formula & case & theory & remark & result \\
\hline
gas-phase reaction TeHPh → Te + C6H6 & - & ωB97M-V//PBE0-D3(BJ) & not checked against measurements; the products need a change of spin & one-step activation enthalpy at 298 K 136.2 kJ/mol; activation Gibbs energy ΔG‡ at 298 K and 1 bar for a single step 140 kJ/mol; activation Gibbs energy ΔG‡ at 500 K and 1 bar for a single step 142 kJ/mol; activation Gibbs energy ΔG‡ at 700 K and 1 bar for a single step 145 kJ/mol \\
the gas-phase reaction AlH2(MeCp) → AlH3 + cyclo[C(CH2)CHCHCHCH] & - & optB88-vdW//PBE0-D3(BJ) & the same calculation in ωB97M-V missed its lab check on main-group barriers; the saddle lies below the separated products; a bond opens before this saddle, over an unknown barrier & ΔH‡(298 K), single step 154.8 kJ/mol \\
formation of [Ir(SiH$_{2}$Cl)(acac)Cl] from [Ir(acac)] and SiH$_{2}$Cl$_{2}$ by gas-phase oxidative addition & acac: acetylacetonate & r²SCAN-D4//ωB97X-D3(BJ) & the same calculation in ωB97M-V missed its lab check on activation energies & enthalpy barrier at 298 K with respect to the free reactants on the singlet potential energy surface -93.4 kJ/mol \\
gas-phase reaction PtMe2(cod) + HF → PtMeF(cod) + CH4 & cod: 1,5-cyclooctadiene & ωB97M-V//PBE0-D3(BJ) & not checked against measurements; the barrier from the reactants' complex may be much higher & one-step barrier height in enthalpy at 298 K with respect to the free reactants 80.4 kJ/mol; G$_{TS}$ − ΣG(separated reactants) at 298 K and 1 bar, one step 123 kJ/mol; G$_{TS}$ − ΣG(separated reactants) at 500 K and 1 bar, one step 153 kJ/mol; G$_{TS}$ − ΣG(separated reactants) at 700 K and 1 bar, one step 183 kJ/mol \\
gas-phase reaction SiMe2(NMe2)2 + HF → SiMeF(NMe2)2 + CH4 & - & ωB97M(2)//PBE0-D3(BJ) & not checked against measurements; the barrier from the reactants' complex may be much higher & one-step barrier height in enthalpy at 298 K with respect to the free reactants 138.0 kJ/mol \\
the gas-phase reaction Sc(Me-amd)3 → Sc(CH3NC(CH3)NCH2)(Me-amd) + HMe-amd & HMe-amd: N,N'-dimethylacetamidine, Me-amd: N,N'-dimethylacetamidinate & PBE0-D3(BJ) & the same calculation in ωB97M-V missed its lab check on main-group barriers; the saddle lies below the separated products; a bond opens before this saddle, over an unknown barrier & ΔH‡(298 K), single step 188.7 kJ/mol; activation entropy at 298 K and 1 bar (one step) -42 J/(mol K) \\
gas-phase reaction CH2CHCHCH2 → CH2CCCH2 + H2 & - & RPBE//PBE0-D3(BJ) & the same calculation in ωB97M-V missed its lab check on main-group barriers & ΔH‡(298 K), single step 427.7 kJ/mol \\
gas-phase reaction Ti(C5Me5)(OMe)3 → Ti(C5Me5)H(OMe)2 + HCHO & - & r²SCAN-D4//PBE0-D3(BJ) & not checked against measurements; the saddle lies below the separated products & one-step activation enthalpy at 298 K 212.9 kJ/mol \\
the gas-phase reaction MoH2Cp2 → MoCp2 + H2 & - & ωB97M-V & this method missed its lab check on main-group barriers; spin-contaminated; a bond opens before this saddle, over an unknown barrier; the products need a change of spin & ΔH‡(298 K), single step 145.9 kJ/mol; activation entropy at 298 K and 1 bar (one step) 35 J/(mol K) \\
the gas-phase reaction In(NEtMe)3 + H2S → In(NEtMe)2(SH) + HNEtMe & - & r²SCAN-D4//ωB97M-V & not checked against measurements; the reactants first form a complex; the barrier from the reactants' complex may be much higher & one-step barrier height in enthalpy at 298 K with respect to the free reactants -46.5 kJ/mol \\
the gas-phase reaction As(OEt)3 + H2O → As(OH)(OEt)2 + EtOH & - & ωB97M(2)//ωB97M-V & not checked against measurements; the barrier from the reactants' complex may be much higher & one-step barrier height in enthalpy at 298 K with respect to the free reactants 99.9 kJ/mol \\
gas-phase protolysis Rh(C2H4)2Cp + HI → Rh(C2H4)2I + CpH & - & PW6B95-D3(BJ)//ωB97X-D3(BJ) & the same calculation in ωB97M-V missed its lab check on activation energies; the saddle lies below the separated products & enthalpy barrier at 298 K with respect to the free reactants on the singlet potential energy surface 61.2 kJ/mol \\